silanol-terminated SiO2(101) in the α-cristobalite structure, α_OH = 4.9 OH/nm² (single silanols only), reaction O-Cu(dmap)* + HCOOH → O-Cu(O2CH)* + Hdmap (co-reactant's ligand exchange; following O-H* + Cu(dmap)2 → O-Cu(dmap)* + Hdmap; the grafted Cu is bonded to one O and one OH of the surface; dmap = 1-dimethylamino-2-propoxo), cell cross-section 1.63 nm² parallel to the surface
functional: r²SCAN+rVV10
remark: this method missed its lab check on barriers; a barrierless path may exist; the reference surface relaxed to a lower form
activation barrier (from the adsorbed state): 0.13 eV
transition-state energy (relative to the separated reactants): -0.78 eV

otherwise chlorine-covered germanium (001)-(2×1) surface, reaction SiH3Cl(g) → SiH3* + Cl* (dissociative adsorption) at the two atoms of one dimer (bare Ge and bare Ge), cell cross-section 2.56 nm² parallel to the surface
functional: RPBE//r²SCAN+rVV10
remark: r2SCAN+rVV10 missed its lab check on barriers
activation barrier (from the adsorbed state): 0.74 eV
transition-state energy (relative to the separated reactants): 0.68 eV
reverse barrier: 1.26 eV